Calculations on Bi_{Ge} (site 7 of 7) in SnSi6Ge7 in Cm (sublattice concentration 1/21) with HSE06 yield a calculated maximum gap around the Fermi energy of 0.727 eV and a calculated E_gap (HOMO-LUMO) of 0.000 eV.
With HSE06, we obtain for V_{S}^0 in Ti3CoS6 in R-3 (periodic cell with 30 atoms) an average DOS within approximately ±0.4 eV of the Fermi level of 0.442 states/eV per atom.
With PBEsol+D3(BJ), we obtain for Cd4Zn2SeS3Te2 in Cm (remark: doubtful: it includes the strain energy of another functional's geometry) a ΔH_mix relative to Cd2ZnS2Te (P3m1) and Cd2ZnSe2Te (P3m1) of 7.394 meV atom⁻¹.
With PBEsol, we obtain for Hf_{Ti} (14-fold site) in Ti10Sn7 in P-31m (sublattice concentration 1/20) an average DOS within approximately ±0.4 eV of the Fermi level of 0.876 states/eV per atom.